Relaxed structures from a DFT study of an N vacancy near the interface of Si3N4 on the polar faces of GaN

They can include metastable forms and reference structures, such as a clean host or a free molecule. Learned potentials proposed many of the starting structures, and made any amorphous part.

A periodic cell (Ga75H21N145Si50, charge +2, net moment 1 μB), relaxed in r2SCAN:
291
Lattice="11.4786 0 0 -0.4415 11.4701 0 -0.2932 -0.2245 23.9293" pbc="T T T"
H 7.202 10.34 0.026
N 10.193 1.208 0.466
N 0.023 6.607 0.55
N 9.18 4.39 0.663
N 6.147 4.997 0.748
N 7 1.965 0.797
N 3.062 5.767 0.846
N 2.184 8.848 0.808
N 10.547 9.628 0.761
N 4.345 11.071 0.819
N 3.846 2.708 0.875
N 0.751 3.552 0.871
N 8.309 7.357 0.914
N 5.271 8.073 0.877
N 1.704 0.449 1.024
N 7.429 10.402 1.01
Ga 8.741 2.502 1.244
Ga 1.784 7.01 1.35
Ga 10.129 7.829 1.339
Ga 9.236 10.965 1.316
Ga 0.336 1.735 1.426
Ga 5.717 3.193 1.402
Ga 10.933 4.878 1.419
Ga 7.856 5.565 1.447
Ga 4.758 6.258 1.401
Ga 0.832 10.096 1.378
Ga 6.57 0.282 1.479
Ga 3.49 0.917 1.5
Ga 2.582 4.089 1.471
Ga 7.005 8.613 1.546
Ga 3.934 9.318 1.501
N 8.798 2.525 3.262
N 10.961 4.848 3.335
N 1.691 7.108 3.334
N 10.107 7.866 3.299
N 0.821 10.152 3.328
N 9.22 10.953 3.29
N 6.54 0.219 3.417
N 3.476 0.962 3.419
N 0.359 1.753 3.359
N 5.659 3.284 3.362
N 2.567 4.023 3.407
N 7.877 5.567 3.37
N 4.814 6.333 3.371
N 3.913 9.375 3.412
N 7 8.627 3.451
Ga 1.684 0.471 4.007
Ga 10.072 1.253 3.991
Ga 7.015 2.026 3.963
Ga 3.908 2.773 4.026
Ga 0.802 3.546 4.003
Ga 9.206 4.289 3.983
Ga 6.104 5.055 4.018
Ga 3.028 5.829 3.978
Ga -0.055 6.619 4.003
Ga 8.348 7.352 4.009
Ga 2.13 8.872 4.01
Ga 10.521 9.664 3.96
Ga 7.455 10.436 4.004
Ga 5.235 8.092 4.056
Ga 4.357 11.163 4.06
N 10.076 1.265 5.941
N 7 2.03 5.928
N 0.801 3.556 5.948
N 9.206 4.312 5.932
N 3.021 5.841 5.939
N -0.073 6.614 5.946
N 10.52 9.683 5.912
N 1.677 0.497 5.951
N 3.897 2.791 5.966
N 6.106 5.073 5.962
N 8.334 7.378 5.95
N 5.222 8.126 5.99
N 2.125 8.909 5.953
N 7.444 10.442 5.95
N 4.339 11.193 5.992
Ga 6.56 0.251 6.583
Ga 3.445 1.014 6.588
Ga 0.358 1.782 6.6
Ga 8.752 2.537 6.586
Ga 5.667 3.286 6.591
Ga 2.568 4.067 6.599
Ga 10.966 4.829 6.591
Ga 7.876 5.589 6.562
Ga 4.775 6.336 6.607
Ga 1.703 7.112 6.572
Ga 10.096 7.907 6.577
Ga 6.997 8.657 6.575
Ga 3.894 9.405 6.597
Ga 0.798 10.185 6.59
Ga 9.202 10.954 6.585
N 6.54 0.256 8.541
N 3.437 1.04 8.526
N 8.741 2.559 8.539
N 5.653 3.293 8.544
N 10.97 4.845 8.548
N 7.865 5.614 8.502
N 1.705 7.123 8.509
N 10.099 7.943 8.525
N 6.984 8.673 8.529
N 3.891 9.413 8.545
N 0.797 10.202 8.547
N 9.184 10.977 8.537
N 0.353 1.803 8.556
N 2.56 4.081 8.561
N 4.773 6.344 8.566
Ga 9.187 4.354 9.136
Ga -0.059 6.649 9.133
Ga 8.33 7.4 9.106
Ga 5.227 8.132 9.146
Ga 2.111 8.898 9.141
Ga 4.307 11.228 9.116
Ga 1.686 0.528 9.18
Ga 10.066 1.289 9.182
Ga 6.981 2.037 9.185
Ga 3.88 2.812 9.206
Ga 0.814 3.573 9.236
Ga 6.116 5.069 9.157
Ga 2.996 5.856 9.219
Ga 10.505 9.734 9.204
Ga 7.424 10.456 9.172
N 8.347 7.429 11.03
N 1.68 0.553 11.108
N 10.034 1.323 11.13
N 9.171 4.407 11.084
N 6.128 5.054 11.117
N -0.046 6.69 11.061
N 5.215 8.131 11.14
N 2.119 8.889 11.095
N 7.394 10.462 11.14
N 4.254 11.217 11.058
N 6.978 2.026 11.158
N 3.872 2.831 11.161
N 0.802 3.601 11.242
N 2.985 5.877 11.182
N 10.482 9.806 11.196
Ga 3.879 9.423 11.528
Ga 6.449 0.228 11.713
Ga 8.747 2.627 11.731
Ga 10.94 4.933 11.663
Ga 7.857 5.695 11.677
Ga 4.765 6.322 11.74
Ga 10.117 7.968 11.672
Ga 7 8.662 11.704
Ga 0.842 10.237 11.735
Ga 3.417 1.036 11.835
Ga 0.337 1.775 11.813
Ga 5.64 3.265 11.76
Ga 9.097 11.07 11.827
Ga 2.581 4.109 11.932
Ga 1.674 7.149 11.858
H 3.573 1.12 13.403
H 0.255 1.517 13.356
N 6.078 0.026 13.541
N 1.333 10.111 13.526
N 8.863 3.021 13.604
N 10.681 5.257 13.594
N 5.103 5.985 13.588
N 10.143 7.916 13.583
N 7.14 8.306 13.554
N 2.942 4.274 13.814
N 7.968 5.953 13.823
N 1.365 7.268 13.796
N 9.015 0.03 13.896
N 5.554 3.073 13.903
H -0.161 4.546 14.025
H 6.535 3.315 14.097
Si 9.059 4.635 14.175
Si 6.352 6.88 14.236
Si 8.617 7.686 14.165
Si -0.204 6.835 14.301
H 0.476 2.69 14.448
Si 4.548 4.56 14.361
N 3.653 8.866 14.439
H 3.929 9.851 14.376
Si 1.902 8.752 14.475
H 9.32 11.009 14.459
Si 5.632 1.317 14.635
Si 6.955 11.163 14.582
Si 8.837 1.724 14.742
Si 0.717 10.755 14.913
N 0.534 3.468 15.109
N 7.271 1.345 15.311
Si 2.164 3.952 15.304
N 1.529 0.787 15.605
N 10.585 10.713 15.593
N 9.185 4.332 15.817
N 5.946 7.489 15.792
N 4.66 0.444 15.923
N 10.121 1.829 15.941
N 8.604 8 15.857
Si 4.322 8.14 15.882
N 6.558 10.129 15.859
N 3.307 2.79 15.96
N -0.399 6.69 16.028
N 1.24 9.421 15.992
N 4.702 4.89 16.085
Si 10.627 3.454 16.168
Si 3.048 1.176 16.331
Si -0.106 0.751 16.371
N 2.007 5.344 16.369
Si 7.096 8.591 16.432
H 9.078 5.097 16.474
Si 3.544 6.121 16.64
Si 9.851 7.521 16.924
Si 5.271 10.77 16.887
Si -0.125 9.927 16.977
H 6.324 2.159 17.058
Si 4.417 3.485 17.087
Si 0.548 5.712 17.188
N 4.332 9.266 17.281
N -0.358 4.161 17.614
N 5.613 2.419 17.747
H 6.764 6.016 17.857
N 10.502 8.822 17.872
N 0.098 0.107 17.973
N 2.681 1.241 17.999
N 6.852 0.069 18.131
N 9.361 6.376 18.089
N 7.227 8.806 18.127
H 2.054 0.513 18.325
N 3.867 6.604 18.285
N 3.396 3.954 18.377
H 8.885 1.932 18.549
N 0.6 6.657 18.645
Si 3.814 8.303 18.702
Si 7.883 5.935 18.81
Si 7.496 10.389 18.849
N 9.767 2.073 19.04
Si 2.649 2.585 19.045
Si 10.055 3.786 19.017
Si 5.938 1.246 19.093
N 8.32 4.33 19.288
Si 10.543 0.566 19.378
Si 3.871 5.254 19.401
Si 10.548 6.414 19.377
N 9.123 10.614 19.413
Si 10.239 9.221 19.549
N 2.302 8.6 19.559
Si 6.594 8.216 19.653
N 5.006 -0.052 19.923
N 1.217 2.839 20.016
Si 1.613 7.054 20.042
N 4.928 8.384 19.963
N 5.383 4.646 20.126
N 10.852 4.861 20.087
N 7.441 6.862 20.249
N 3.738 2.219 20.293
N 2.402 5.524 20.328
N 9.9 7.721 20.27
N 6.833 9.832 20.337
N 6.456 2.302 20.402
Si 7.09 3.915 20.389
N 2.17 0.184 20.578
Si 1 4.463 20.644
N 0.081 9.739 20.573
Si 1.828 9.919 20.643
Si 4.979 9.923 20.803
Si 3.783 0.622 20.877
Si 4.958 3.141 20.873
Si 1.151 1.45 21.125
H -0.301 10.527 21.11
N 11.029 0.801 21.175
Si 8.709 7.347 21.45
H 0.196 8.126 21.522
N 0.697 7.239 21.604
N 3.28 9.916 21.719
Si 7.401 10.086 21.944
N 7.351 4.244 22.127
N 8.435 0.264 22.173
N 9.528 5.978 22.35
N 0.707 4.721 22.353
N 8.289 8.71 22.354
N 5.663 10.197 22.428
H 7.612 0.799 22.468
N 4.123 0.902 22.542
Si 9.847 1.207 22.492
N 10.11 2.96 22.524
N 4.572 3.557 22.486
H 5.479 6.083 22.491
N 1.658 2.173 22.631
Si -0.191 6.153 22.67
Si 8.953 4.346 22.805
Si 5.8 4.709 22.925
Si 4.152 10.807 23.005
Si 3.448 2.363 23.085
Si 0.35 3.264 23.084
H 1.962 8.605 23.716
H 10.147 9.366 23.67
H 7.972 7.298 23.832
H 5.008 7.899 23.787

A periodic cell (Ga75H21N145Si50, charge +2, net moment 1 μB), relaxed in r2SCAN:
291
Lattice="11.4786 0 0 -0.4415 11.4701 0 -0.2932 -0.2245 23.9293" pbc="T T T"
H 7.174 10.32 0.051
N 10.169 1.208 0.469
N 0.03 6.594 0.554
N 9.177 4.375 0.699
N 1.694 0.416 0.83
N 6.998 1.946 0.789
N 3.853 2.699 0.846
N 6.122 4.961 0.756
N 3.055 5.762 0.843
N 2.17 8.842 0.837
N 10.544 9.616 0.784
N 4.316 11.088 0.829
N 0.766 3.541 0.85
N 8.302 7.337 0.926
N 5.263 8.066 0.895
N 7.415 10.393 1.028
Ga 8.736 2.481 1.277
Ga 9.236 10.947 1.327
Ga 0.412 1.655 1.381
Ga 5.702 3.154 1.422
Ga 10.948 4.85 1.433
Ga 4.744 6.252 1.414
Ga 1.785 7.013 1.369
Ga 10.131 7.823 1.352
Ga 0.843 10.169 1.39
Ga 6.541 0.271 1.495
Ga 3.368 0.892 1.479
Ga 2.589 4.078 1.467
Ga 7.84 5.547 1.458
Ga 3.916 9.32 1.509
Ga 6.998 8.598 1.564
N 0.354 1.735 3.342
N 8.791 2.502 3.276
N 10.961 4.827 3.342
N 1.687 7.084 3.345
N 10.101 7.841 3.308
N 9.216 10.932 3.296
N 6.532 0.199 3.426
N 3.467 0.948 3.416
N 5.653 3.258 3.371
N 2.568 4.002 3.404
N 7.868 5.546 3.373
N 4.808 6.315 3.376
N 3.905 9.361 3.419
N 0.81 10.121 3.359
N 6.998 8.609 3.463
Ga 1.675 0.446 3.993
Ga 10.085 1.232 3.988
Ga 7.01 2.001 3.974
Ga 3.897 2.737 4.028
Ga 0.798 3.51 3.992
Ga 9.203 4.27 3.982
Ga 6.097 5.034 4.015
Ga 3.019 5.808 3.981
Ga -0.057 6.6 4.013
Ga 8.346 7.331 4.012
Ga 2.115 8.857 4.016
Ga 10.525 9.641 3.97
Ga 7.455 10.42 4.009
Ga 5.226 8.079 4.055
Ga 4.337 11.155 4.059
N 10.08 1.234 5.946
N 6.999 2.002 5.934
N 0.796 3.527 5.942
N 9.203 4.29 5.929
N 3.013 5.821 5.94
N 8.332 7.352 5.95
N 10.514 9.654 5.926
N 1.676 0.467 5.961
N 3.892 2.757 5.977
N 6.107 5.049 5.953
N -0.077 6.594 5.958
N 5.22 8.104 5.984
N 2.119 8.882 5.96
N 7.447 10.421 5.956
N 4.333 11.168 6
Ga 6.556 0.219 6.579
Ga 3.437 0.977 6.601
Ga 0.363 1.751 6.597
Ga 8.758 2.511 6.573
Ga 5.667 3.265 6.575
Ga 2.561 4.044 6.578
Ga 10.965 4.803 6.582
Ga 7.873 5.568 6.561
Ga 4.775 6.313 6.59
Ga 1.699 7.096 6.585
Ga 10.086 7.886 6.59
Ga 6.996 8.632 6.569
Ga 3.884 9.373 6.592
Ga 0.794 10.153 6.596
Ga 9.207 10.923 6.597
N 6.543 0.219 8.542
N 8.75 2.53 8.523
N 5.66 3.273 8.526
N 2.554 4.056 8.537
N 10.971 4.816 8.537
N 7.865 5.593 8.5
N 4.776 6.314 8.536
N 1.698 7.11 8.529
N 10.082 7.923 8.54
N 6.985 8.647 8.512
N 3.88 9.368 8.53
N 3.432 0.988 8.571
N 0.365 1.767 8.567
N 0.793 10.159 8.564
N 9.201 10.937 8.559
Ga 6.988 2.011 9.144
Ga 3.885 2.801 9.139
Ga 9.185 4.331 9.125
Ga 6.116 5.055 9.149
Ga -0.079 6.628 9.121
Ga 8.314 7.378 9.129
Ga 5.225 8.104 9.133
Ga 4.322 11.144 9.112
Ga 1.656 0.463 9.192
Ga 10.068 1.26 9.167
Ga 0.814 3.549 9.219
Ga 3.006 5.833 9.18
Ga 2.122 8.883 9.197
Ga 7.433 10.414 9.161
Ga 10.52 9.691 9.251
N -0.101 6.672 11.044
N 10.051 1.291 11.11
N 6.989 2.006 11.11
N 3.878 2.805 11.112
N 9.169 4.379 11.057
N 6.118 5.029 11.107
N 3.002 5.843 11.131
N 8.314 7.411 11.054
N 5.24 8.086 11.065
N 7.41 10.429 11.138
N 4.282 11.116 11.072
N 1.662 0.462 11.19
N 0.812 3.574 11.228
N 2.126 8.875 11.151
N 10.517 9.767 11.284
Ga 3.445 0.988 11.5
Ga 6.481 0.21 11.635
Ga 10.93 4.908 11.643
Ga 8.76 2.603 11.684
Ga 5.663 3.256 11.7
Ga 7.845 5.66 11.739
Ga 4.785 6.309 11.729
Ga 1.644 7.076 11.749
Ga 10.055 7.931 11.744
Ga 6.975 8.628 11.718
Ga 0.328 1.764 11.819
Ga 3.922 9.308 11.776
Ga 9.115 11.042 11.806
Ga 2.588 4.104 11.885
Ga 0.873 10.139 11.922
H 3.667 1.258 13.264
H 0.237 1.545 13.362
N 6.104 0.215 13.499
N 8.923 2.968 13.556
N 10.75 5.234 13.581
N 5.086 6.125 13.629
N 6.936 8.38 13.636
N 3.99 8.644 13.63
N 8.052 5.816 13.672
N 1.34 7.139 13.688
N 9.944 7.865 13.655
N 9.005 0.057 13.837
N 5.475 3.05 13.792
N 2.992 4.318 13.761
N 1.462 9.86 13.856
H -0.042 4.576 13.978
Si 4.918 1.272 14.138
H 6.459 3.072 14.086
Si 9.119 4.602 14.099
Si 8.34 7.472 14.188
Si 5.389 7.723 14.182
Si 2.387 8.409 14.17
Si 4.616 4.659 14.298
Si -0.268 6.869 14.259
H 0.483 2.679 14.412
H 9.221 10.942 14.394
Si 6.926 11.299 14.534
Si 8.963 1.727 14.701
N 0.584 3.435 15.098
Si 2.186 3.961 15.199
Si 0.792 10.46 15.241
N 1.388 0.676 15.527
N 7.482 1.383 15.481
N 4.31 0.429 15.557
H 4.08 10.904 15.586
N 3.288 2.666 15.745
N 10.577 10.532 15.731
N 9.245 4.312 15.761
N 10.183 1.834 15.908
N 5.616 7.839 15.917
N 8.408 7.919 15.91
N -0.39 6.796 16.03
N 6.743 10.459 16.026
N 4.794 4.688 16.051
Si 2.843 1.133 16.212
Si 10.679 3.463 16.154
Si -0.165 0.693 16.327
H 9.094 5.087 16.395
N 2.039 5.286 16.395
Si 6.988 8.765 16.462
Si 6.906 0.566 16.837
Si 4.527 3.156 16.822
Si 9.763 7.565 16.922
N 1.205 9.728 16.876
Si 4.365 7.942 17.028
Si 3.557 5.272 17.186
Si 0.546 5.762 17.155
Si -0.435 10.079 17.329
N 5.749 1.995 17.514
N 3.913 9.438 17.502
N -0.329 4.184 17.604
H 6.523 2.664 17.674
H 6.832 6.024 17.826
N 2.573 1.269 17.891
N -0.124 0.213 18.043
N 10.248 8.85 18.048
Si 2.367 9.277 17.966
N 3.613 3.835 18.125
N 9.415 6.371 18.09
N 4.083 6.604 18.08
N 7.043 8.85 18.184
H 1.958 0.574 18.298
N 7.263 0.339 18.484
N 0.644 6.741 18.608
Si 7.943 5.945 18.791
Si 2.74 2.622 18.923
Si 10.106 3.841 19.028
Si 7.486 10.33 19.037
H 8.713 2.095 19.127
N 9.725 2.161 19.121
Si 5.917 1.166 19.321
N 8.372 4.372 19.331
Si 10.591 6.458 19.369
Si 10.419 0.63 19.486
N 2 8.836 19.57
Si 6.521 8.103 19.726
N 9.072 10.605 19.651
Si 4.281 6.238 19.849
Si 10.165 9.231 19.782
N 3.963 2.139 20.021
N 1.416 2.966 19.988
Si 1.58 7.198 20.048
N 4.584 11.263 19.988
N 5.429 4.867 20.144
N 10.978 4.921 20.059
N 7.515 6.826 20.234
N 6.43 2.482 20.331
N 2.587 5.805 20.283
N 4.897 7.891 20.268
N 9.942 7.679 20.366
N 6.687 9.694 20.403
N 2.165 0.258 20.544
Si 7.138 4.043 20.463
Si 1.156 4.583 20.631
Si 4.906 3.327 20.737
Si 3.811 0.627 20.828
Si 1.68 10.029 20.823
Si 4.814 9.651 20.898
N -0.051 9.827 20.859
Si 1.168 1.554 21.098
N 11.033 0.905 21.183
H -0.437 10.67 21.305
Si 8.718 7.293 21.502
N 0.728 7.293 21.636
H 0.201 8.169 21.62
N 3.165 9.85 21.79
Si 7.308 10.025 21.999
N 8.39 0.229 22.192
N 7.358 4.278 22.185
N 0.786 4.765 22.326
N 4.503 3.601 22.377
N 9.558 5.946 22.369
N 8.243 8.663 22.358
N 4.128 0.91 22.48
N 10.124 2.988 22.537
H 5.471 6.082 22.538
N 5.56 10.087 22.472
H 7.613 0.737 22.638
Si 9.824 1.219 22.557
N 1.704 2.259 22.564
Si -0.158 6.165 22.689
Si 8.97 4.341 22.864
Si 5.771 4.694 22.948
Si 4.094 10.81 23.035
Si 3.446 2.369 23.067
Si 0.39 3.303 23.067
H 1.944 8.612 23.746
H 10.184 9.374 23.692
H 7.955 7.285 23.847
H 5.005 7.902 23.806

A periodic cell (Ga75H21N145Si50, net moment 1 μB), relaxed in r2SCAN:
291
Lattice="11.4786 0 0 -0.4415 11.4701 0 -0.2932 -0.2245 23.9293" pbc="T T T"
H 7.199 10.343 0.032
N 10.185 1.211 0.47
N 0.016 6.602 0.557
N 9.178 4.386 0.666
N 7.001 1.963 0.799
N 6.145 4.99 0.754
N 3.055 5.764 0.848
N 2.172 8.844 0.827
N 10.547 9.623 0.782
N 4.341 11.072 0.824
N 1.701 0.419 0.854
N 3.839 2.701 0.878
N 0.753 3.537 0.873
N 8.308 7.351 0.922
N 5.267 8.07 0.879
N 7.426 10.403 1.015
Ga 8.748 2.489 1.249
Ga 9.241 10.962 1.32
Ga 0.412 1.654 1.392
Ga 5.702 3.176 1.403
Ga 10.938 4.857 1.423
Ga 4.751 6.255 1.401
Ga 1.78 7.015 1.354
Ga 10.132 7.834 1.351
Ga 0.846 10.17 1.384
Ga 6.553 0.281 1.48
Ga 3.386 0.885 1.473
Ga 2.578 4.08 1.471
Ga 7.854 5.559 1.452
Ga 7.002 8.612 1.545
Ga 3.921 9.32 1.498
N 8.794 2.522 3.265
N 10.957 4.842 3.339
N 1.687 7.097 3.337
N 10.1 7.858 3.308
N 9.218 10.949 3.293
N 6.538 0.217 3.416
N 3.474 0.96 3.413
N 0.353 1.751 3.351
N 5.655 3.28 3.361
N 2.563 4.018 3.407
N 7.873 5.562 3.373
N 4.81 6.328 3.369
N 6.998 8.623 3.449
N 3.908 9.37 3.409
N 0.811 10.13 3.355
Ga 1.678 0.461 3.981
Ga 10.081 1.252 3.985
Ga 7.012 2.022 3.96
Ga 3.901 2.757 4.016
Ga 0.797 3.528 3.997
Ga 9.204 4.283 3.985
Ga 6.098 5.049 4.016
Ga 3.022 5.821 3.976
Ga -0.058 6.613 4.005
Ga 8.345 7.348 4.01
Ga 5.229 8.092 4.05
Ga 2.118 8.869 4.009
Ga 10.525 9.659 3.967
Ga 7.455 10.436 3.999
Ga 4.345 11.168 4.047
N 1.671 0.497 5.94
N 10.072 1.264 5.942
N 6.998 2.032 5.925
N 0.798 3.556 5.948
N 9.204 4.312 5.935
N 3.017 5.838 5.935
N -0.077 6.612 5.948
N 10.511 9.679 5.92
N 7.442 10.441 5.944
N 3.894 2.792 5.961
N 6.105 5.071 5.959
N 8.331 7.374 5.95
N 5.222 8.122 5.979
N 2.123 8.903 5.951
N 4.337 11.194 5.981
Ga 6.556 0.248 6.574
Ga 3.437 1.012 6.576
Ga 0.358 1.777 6.596
Ga 8.749 2.534 6.586
Ga 5.661 3.284 6.589
Ga 2.566 4.065 6.597
Ga 10.966 4.827 6.594
Ga 7.871 5.588 6.564
Ga 4.771 6.336 6.601
Ga 1.703 7.112 6.573
Ga 10.093 7.906 6.582
Ga 6.994 8.658 6.571
Ga 3.891 9.404 6.587
Ga 0.797 10.186 6.581
Ga 9.198 10.953 6.588
N 6.545 0.259 8.524
N 3.429 1.044 8.509
N 8.738 2.562 8.54
N 5.65 3.295 8.543
N 7.861 5.617 8.505
N 1.704 7.123 8.505
N 10.096 7.943 8.529
N 6.984 8.677 8.515
N 3.891 9.416 8.515
N 0.795 10.208 8.534
N 9.183 10.979 8.54
N 0.349 1.806 8.556
N 2.556 4.082 8.56
N 10.966 4.849 8.552
N 4.766 6.342 8.551
Ga 9.183 4.357 9.137
Ga -0.055 6.657 9.138
Ga 8.322 7.408 9.108
Ga 5.214 8.142 9.148
Ga 2.124 8.907 9.149
Ga 4.302 11.222 9.109
Ga 1.687 0.526 9.176
Ga 10.063 1.292 9.182
Ga 6.975 2.033 9.183
Ga 3.875 2.808 9.202
Ga 0.812 3.575 9.236
Ga 6.105 5.075 9.156
Ga 2.994 5.862 9.218
Ga 10.513 9.738 9.204
Ga 7.417 10.456 9.168
N 8.349 7.435 11.035
N 4.261 11.252 11.008
N 1.679 0.555 11.11
N 10.033 1.329 11.134
N 9.168 4.412 11.087
N 6.124 5.054 11.118
N -0.049 6.692 11.067
N 5.229 8.117 11.086
N 2.107 8.902 11.062
N 7.39 10.465 11.139
N 6.98 2.033 11.157
N 3.865 2.844 11.159
N 0.798 3.606 11.245
N 2.98 5.884 11.183
N 10.482 9.814 11.197
Ga 6.426 0.225 11.696
Ga 8.741 2.63 11.731
Ga 5.636 3.268 11.75
Ga 10.938 4.94 11.661
Ga 7.849 5.702 11.669
Ga 4.766 6.352 11.725
Ga 10.117 7.977 11.67
Ga 6.971 8.659 11.691
Ga 0.862 10.226 11.729
Ga 3.436 1.026 11.812
Ga 0.342 1.775 11.811
Ga 1.682 7.185 11.848
Ga 3.888 9.451 11.754
Ga 9.091 11.07 11.814
Ga 2.58 4.123 11.928
H 3.583 1.13 13.39
H 0.251 1.534 13.358
N 6.091 0.068 13.539
N 1.3 10.093 13.544
N 8.851 3.028 13.61
N 10.666 5.263 13.597
N 5.094 5.996 13.586
N 10.128 7.921 13.586
N 7.125 8.316 13.556
N 2.935 4.283 13.822
N 7.955 5.962 13.831
N 1.349 7.266 13.804
N 9.003 0.046 13.908
N 5.545 3.086 13.913
H -0.174 4.554 14.025
H 6.526 3.33 14.1
Si 9.044 4.645 14.174
Si 6.33 6.901 14.242
Si 8.601 7.689 14.163
Si -0.218 6.84 14.299
H 3.961 9.749 14.305
H 0.468 2.704 14.449
Si 4.54 4.576 14.361
Si 1.885 8.745 14.502
H 9.309 11.026 14.468
Si 5.626 1.332 14.637
N 3.608 8.83 14.575
Si 6.945 11.18 14.589
Si 8.824 1.734 14.75
Si 0.692 10.748 14.923
N 0.528 3.478 15.117
N 7.263 1.361 15.336
Si 2.158 3.961 15.309
N 1.517 0.786 15.608
N 10.559 10.729 15.608
N 9.175 4.343 15.818
N 5.942 7.496 15.811
N 4.656 0.452 15.935
N 10.112 1.843 15.949
N 8.597 8.009 15.86
N 6.547 10.138 15.866
N 3.295 2.793 15.968
N -0.411 6.695 16.034
Si 4.313 8.133 15.956
N 1.199 9.421 16.017
N 4.693 4.894 16.094
Si 10.618 3.466 16.17
Si 3.04 1.176 16.331
Si -0.116 0.763 16.379
N 1.999 5.347 16.387
Si 7.091 8.602 16.438
H 9.07 5.11 16.472
Si 3.537 6.118 16.674
Si 9.84 7.529 16.929
Si 5.262 10.776 16.899
Si -0.151 9.941 16.991
H 6.317 2.161 17.061
Si 4.411 3.486 17.09
Si 0.536 5.721 17.194
N 4.345 9.271 17.34
N -0.371 4.171 17.616
N 5.61 2.426 17.753
H 6.758 6.019 17.863
N 10.481 8.83 17.885
N 0.084 0.119 17.983
N 2.673 1.243 17.999
N 6.852 0.079 18.139
N 9.352 6.384 18.096
N 7.225 8.814 18.137
H 2.054 0.514 18.332
N 3.869 6.602 18.32
N 3.393 3.96 18.382
H 8.878 1.936 18.555
N 0.592 6.666 18.653
Si 3.816 8.303 18.742
Si 7.875 5.939 18.816
Si 7.492 10.399 18.859
N 9.759 2.081 19.048
Si 2.642 2.588 19.043
Si 10.047 3.793 19.02
Si 5.931 1.251 19.099
N 8.311 4.334 19.292
Si 10.54 0.578 19.396
Si 3.868 5.249 19.422
Si 10.54 6.422 19.385
N 9.118 10.625 19.427
N 2.298 8.599 19.584
Si 10.23 9.23 19.563
Si 6.593 8.226 19.667
N 5.001 -0.051 19.924
N 1.204 2.844 19.995
N 4.93 8.378 20.003
N 5.38 4.642 20.136
N 10.842 4.868 20.089
Si 1.604 7.055 20.057
N 3.741 2.219 20.28
N 2.391 5.522 20.338
N 7.436 6.865 20.254
N 9.892 7.728 20.28
N 6.829 9.841 20.343
N 6.455 2.301 20.407
Si 7.087 3.914 20.398
N 2.167 0.192 20.581
N 0.075 9.748 20.584
Si 0.989 4.461 20.652
Si 1.823 9.928 20.662
Si 4.973 9.931 20.819
Si 3.78 0.627 20.881
Si 4.954 3.137 20.884
Si 1.154 1.466 21.131
H -0.303 10.54 21.119
N 11.032 0.812 21.182
Si 8.701 7.349 21.46
H 0.195 8.137 21.533
N 0.686 7.244 21.612
N 3.277 9.928 21.726
Si 7.393 10.095 21.954
N 7.352 4.241 22.132
N 8.436 0.268 22.174
N 0.688 4.735 22.355
N 9.517 5.981 22.354
N 8.272 8.711 22.355
N 5.657 10.212 22.434
H 7.619 0.8 22.493
N 4.132 0.916 22.536
Si 9.851 1.206 22.519
N 10.113 2.963 22.525
N 4.569 3.559 22.491
H 5.488 6.078 22.496
N 1.684 2.241 22.587
Si -0.203 6.161 22.684
Si 8.955 4.341 22.814
Si 5.799 4.702 22.935
Si 4.142 10.821 23.019
Si 3.433 2.366 23.093
Si 0.362 3.271 23.09
H 1.942 8.621 23.735
H 10.173 9.377 23.691
H 7.974 7.288 23.84
H 5.003 7.896 23.788
